DFT results

Calculations on a C atom (in C2H6Al; bonded to 3 H and Al; one of 2 alike) of reacted AlHMe2 (split into C2H6Al (on O) and H (on Si)) on non-crystalline SiO$_{2}$ carrying 4.1 OH per nm² of surface (coverage 0.69 per nm²) with r2SCAN on r2SCAN+rVV10 geometries (remark: one small patch, and a learned potential made the glass; the surface is metastable, as it has a lower form; other products may be lower) yield a ground-state q$_{Bader}$(C) of -0.63 e, a Q$_{Bader}$ of C (final state, incl. core-hole charge) of -1.37 e, an adsorbate's uptake of Bader electrons in response to core ionisation (overstates the charge transfer) of 0.10 and a max–min spread in initial-state C 1s chemical shifts among like atoms of 0.13 eV.
With r2SCAN on r2SCAN+rVV10 geometries, we obtain for a C atom (in C7H5O2Ru; bonded to H, 2 C and Ru; one of 5 alike) of reacted RuCpEt(CO)2 (split into C7H5O2Ru (on Ru) and C2H5 (on Ru)) on O-precovered Ru(0001) (0.25 ML, hcp sites, 2×2) (coverage 0.99 per nm²) (remark: other products may be lower) a ground-state q$_{Bader}$(C) of -0.14 e, a Q$_{Bader}$ of C (final state, incl. core-hole charge) of -1.23 e, an adsorbate's uptake of Bader electrons in response to core ionisation (overstates the charge transfer) of 0.81 and a max–min spread in initial-state C 1s chemical shifts among like atoms of 0.08 eV.
Calculations on a C atom (in C13H17HfO; bonded to 3 H and C; one of 2 alike) of the adsorbed product of the step O-H* + Hf(MeCp)2Me(OMe) → O-Hf(MeCp)2(OMe)* + CH4 on hydroxylated monoclinic HfO$_{2}$($\bar{1}$11) surface (2.3 terminal OH/nm², 2.3 bridging OH/nm²) (coverage 0.76 per nm²) with r2SCAN on r2SCAN+rVV10 geometries (remark: the product may have lower forms) yield a ground-state q$_{Bader}$(C) of 0.09 e, a Q$_{Bader}$ of C (final state, incl. core-hole charge) of -1.13 e, an adsorbate's uptake of Bader electrons in response to core ionisation (overstates the charge transfer) of 0.12 and a max–min spread in initial-state C 1s chemical shifts among like atoms of 0.22 eV.
With r2SCAN on r2SCAN+rVV10 geometries, we obtain for a C atom (bonded to H and 2 C, and to 2 W of the surface) of intact adsorbed hexafluoroacetylacetone (enol) on bare (110)-oriented tungsten surface (coverage 0.88 per nm²) a ground-state q$_{Bader}$(C) of -0.28 e, a Q$_{Bader}$ of C (final state, incl. core-hole charge) of -1.19 e and an adsorbate's uptake of Bader electrons in response to core ionisation (overstates the charge transfer) of 0.81.
Calculations on a vacancy of Si next to interstitial H in 4H-SiC (P63mc) (4H polytype, charge -3, on the Si site with 4 C at 1.88 to 1.89 Å, atom: C with 1 H at 1.10 Å and 3 Si at 1.85 to 1.87 Å, 1.1 Å from the defect) with r²SCAN yield a C Bader charge q (ground state) of -2.23 e and a shift in the QTAIM atomic charge of C from its value in the defect-free crystal of 0.50 e.
Calculations on a C atom (in C5H5; bonded to H and 2 C, and to Al of the surface) of reacted ZrCp(NMe2)3 (split into C6H18N3Zr (on Al and O) and C5H5 (on Al)) on bare α-Al$_{2}$O$_{3}$ (0001) substrate (coverage 0.73 per nm²) with r2SCAN on r2SCAN+rVV10 geometries (remark: other products may be lower) yield a ground-state q$_{Bader}$(C) of -0.48 e, a Q$_{Bader}$ of C (final state, incl. core-hole charge) of -1.41 e and an adsorbate's uptake of Bader electrons in response to core ionisation (overstates the charge transfer) of 0.15.
Calculations on a C atom (bonded to 2 O and C) of intact adsorbed acetic acid on InP(110) (clean surface) (coverage 0.68 per nm²) with r2SCAN on r2SCAN+rVV10 geometries yield a ground-state q$_{Bader}$(C) of 1.57 e.
With r2SCAN on r2SCAN+rVV10 geometries, we obtain for a C atom (bonded to 2 O and C) of intact adsorbed acetic acid on bare CoSi2(111), ending in a Si-Co-Si trilayer (coverage 0.91 per nm²) (remark: at best metastable, as a reacted form is lower) a ground-state q$_{Bader}$(C) of 1.57 e, a Q$_{Bader}$ of C (final state, incl. core-hole charge) of 0.31 e and an adsorbate's uptake of Bader electrons in response to core ionisation (overstates the charge transfer) of 1.07.
Calculations on a C atom (in a molecule with no bond to the surface; bonded to 3 H and Si; one of 3 alike) of intact adsorbed SiMe3(NMe2) on amorphous InGaZnO4 with 6.9 OH per nm² (coverage 0.86 per nm²) with r2SCAN on r2SCAN+rVV10 geometries (remark: one small patch, and a learned potential made the glass; the surface is metastable, as it has a lower form) yield a ground-state q$_{Bader}$(C) of -0.80 e, a Q$_{Bader}$ of C (final state, incl. core-hole charge) of -1.43 e, an adsorbate's uptake of Bader electrons in response to core ionisation (overstates the charge transfer) of 0.08 and a max–min spread in initial-state C 1s chemical shifts among like atoms of 0.30 eV.
With r²SCAN, we obtain for C bound to the Ru vacancy in cubic AlRu (#221) (C next to 2 Al and 3 Ru) a net Bader charge of carbon of -1.46 e and a C Bader volume of 11.1 Å^3.
With r2SCAN on r2SCAN+rVV10 geometries, we obtain for a C atom (in C6H10; bonded to 3 H and C; one of 2 alike) of reacted 3-hexyne (inserted into a surface Si-Si bond) on Si(100)-(2×1) with every dimer capped by one OH and one H, the OH groups aligned on one side of the row (coverage 0.85 per nm²) (remark: other products may be lower) a ground-state q$_{Bader}$(C) of -0.05 e, a Q$_{Bader}$ of C (final state, incl. core-hole charge) of -1.09 e and an adsorbate's uptake of Bader electrons in response to core ionisation (overstates the charge transfer) of 0.19.
With r2SCAN on r2SCAN+rVV10 geometries, we obtain for a C atom (bonded to H, C and Si) of gaseous vinyltrimethylsilane (SiMe3(vinyl)) (isolated molecule) a ground-state q$_{Bader}$(C) of -0.63 e and a Q$_{Bader}$ of C (final state, incl. core-hole charge) of -1.41 e.